Calculated properties

At the r2SCAN+rVV10 level, C22H20N2O18U2 (No. 2) shows an energy above hull of 169 meV/atom, a cohesive energy of 5.35 eV/atom, a density of 2.83 g/cm³ and a formation energy with spin-orbit coupling of -0.835 eV/atom.